Simulation summary

FeBr3 (iron tribromide) in R-3, at 2 GPa by rVV10 => magnetic moment per atom 0.00 μB/atom
Al7Mn2 in C2/m by r2SCAN => magnetic moment per atom 0.47 μB/atom
YVOSe2 in C2/m, spins alternating (001) planes by PBEsol => magnetic moment per atom 0.01 μB/atom
WCrNi6 in Pmm2 by vdW-DF2 => magnetic moment per atom 0.00 μB/atom
VCo in Pm-3m, +1.5% uniaxial strain along [111] by HSE06 => magnetic moment per atom 1.01 μB/atom
SrMnIn3 in Pm-3m, -1% uniaxial strain along [001] by r2SCAN => magnetic moment per atom 0.00 μB/atom
PrAuAl3 in I4mm by HSE06 => magnetic moment per atom 0.41 μB/atom
ScMnRh2 in P4/mmm by MVS => magnetic moment per atom 1.16 μB/atom
Be12V in I4/mmm by PBEsol => magnetic moment per atom 0.03 μB/atom
Mn2Pd12BiSb in I4/mmm, spins ferromagnetic by PBEsol => magnetic moment per atom 0.58 μB/atom
CsRbRuCl4Br2 in I-4m2 by MS-PBEl => magnetic moment per atom 0.22 μB/atom
Ta3Nb4Fe in P4/mmm, spins alternating (110) planes by OFR2 => magnetic moment per atom 0.00 μB/atom